First-principles data

NH2NH* → NHNH* + H* on Rh(100) was studied in rev-vdW-DF2 (remark: not checked against measurements), where its reaction energy (each species adsorbed separately) equals -0.76 eV.